Computed values

Within DFT (PBE), InGa$_{2}$Sb$_{3}$ in Imm2, no. 44 (remark: doubtful) is found to have an elastic Debye temperature of 220.7 K.